Crystal; Symmetry; measured; Method; Result
ZrTaP; Pnma, no. 62; -; r2SCAN+rVV10; "density 9.97 g/cm³; energy above competing phases -67 meV/atom; cohesive energy 7.11 eV/atom; states at Fermi level 0.44 per eV per atom"
Ag2Al2SeS3; C2; -; r2SCAN+rVV10; "density 4.25 g/cm³; energy above competing phases 3 meV/atom; cohesive energy 4.07 eV/atom"
TiSe; Pnma, no. 62; -; DFT (r2SCAN); "density 5.99 g/cm³; energy above competing phases 13 meV/atom; cohesive energy 4.87 eV/atom; states at Fermi level 0.25 per eV per atom"
Ag3SbTe3; R-3, no. 148; -; r2SCAN+rVV10; "density 7.24 g/cm³; energy above competing phases 36 meV/atom; cohesive energy 2.89 eV/atom"
Mn2Fe3Ga3; C2/m, no. 12; -; DFT (r2SCAN); "density 7.69 g/cm³; cohesive energy 3.73 eV/atom; states at Fermi level 0.387 per eV per atom"
Pt5InP; P4/mmm; -; r2SCAN+rVV10; "density 17.02 g/cm³; energy above competing phases -26 meV/atom; cohesive energy 5.72 eV/atom; states at Fermi level 0.17 per eV per atom"
Ag2MgGeO4; I-4, no. 82; -; DFT (r2SCAN); "density 5.70 g/cm³; energy above competing phases 42 meV/atom; cohesive energy 4.32 eV/atom"
Cd2OS; Pna21; -; r2SCAN+U; "density 5.59 g/cm³; energy above competing phases 54 meV/atom"
La3Nb8O24; C2/m, no. 12; -; DFT (r2SCAN); "density 5.22 g/cm³; energy above competing phases 12 meV/atom; cohesive energy 6.90 eV/atom; states at Fermi level 0.08 per eV per atom"
CsSrPO4; P21/m, no. 11; -; DFT (r2SCAN); "density 4.04 g/cm³; energy above competing phases 7 meV/atom; cohesive energy 5.31 eV/atom"
La2TcN3; Immm, no. 71; -; DFT (r2SCAN); "density 7.42 g/cm³; energy above competing phases 17 meV/atom; cohesive energy 5.94 eV/atom; states at Fermi level 0.19 per eV per atom"
LaCu2GaGe; P4/nmm, no. 129; -; DFT (r2SCAN); "density 7.50 g/cm³; energy above competing phases -13 meV/atom; cohesive energy 4.26 eV/atom; states at Fermi level 0.40 per eV per atom"
Ti2Ta2NbC5; C2/m, no. 12; -; DFT (r2SCAN); "density 9.41 g/cm³; energy above competing phases 2 meV/atom; cohesive energy 7.83 eV/atom; states at Fermi level 0.29 per eV per atom"
Ti4MoC4N; P63/mmc, no. 194; -; DFT (r2SCAN); "density 5.82 g/cm³; energy above competing phases 13 meV/atom; cohesive energy 7.01 eV/atom; states at Fermi level 0.24 per eV per atom"
Ba; Fm-3m, no. 225; Ba (Im-3m): density 3.62 g/cm³ (298 K), cohesive energy 1.9 eV per atom (0 K); DFT (r2SCAN); "density 3.40 g/cm³; cohesive energy 2.00 eV/atom; states at Fermi level 1.345 per eV per atom"
HfNi2Al5; I4/mmm, no. 139; -; DFT (r2SCAN); "density 6.26 g/cm³; energy above competing phases 13 meV/atom; cohesive energy 4.78 eV/atom; states at Fermi level 0.28 per eV per atom"
YCuSi; P63/mmc, no. 194; -; DFT (r2SCAN); "density 5.37 g/cm³; energy above competing phases -66 meV/atom; cohesive energy 4.96 eV/atom; states at Fermi level 0.41 per eV per atom"
Na3AsS4; I-43m, no. 217; -; DFT (r2SCAN); "density 2.59 g/cm³; energy above competing phases -26 meV/atom; cohesive energy 3.16 eV/atom"
AgCd2AlS4; Pmn21, no. 31; -; r2SCAN+rVV10; "density 4.40 g/cm³; energy above competing phases -2 meV/atom; cohesive energy 3.58 eV/atom"
BiThTe; P4/nmm, no. 129; -; r2SCAN+rVV10; "density 10.13 g/cm³; energy above competing phases -32 meV/atom; cohesive energy 4.89 eV/atom; states at Fermi level 0.48 per eV per atom"
CuSbAs2; I-42d, no. 122; -; r2SCAN+rVV10; "density 5.83 g/cm³; energy above competing phases 64 meV/atom; cohesive energy 3.20 eV/atom; states at Fermi level 0.09 per eV per atom"
La4Pd3Sn4; R3, no. 146; -; DFT (r2SCAN); "density 7.60 g/cm³; energy above competing phases 198 meV/atom; cohesive energy 4.51 eV/atom; states at Fermi level 0.69 per eV per atom"
Sb3AsS6; Pmc21, no. 26; -; r2SCAN+rVV10; "density 4.38 g/cm³; energy above competing phases 20 meV/atom; cohesive energy 3.25 eV/atom"
Bi2O2(SO4); C2/c, no. 15; -; r2SCAN+rVV10; "density 7.80 g/cm³; energy above competing phases -60 meV/atom; cohesive energy 4.36 eV/atom"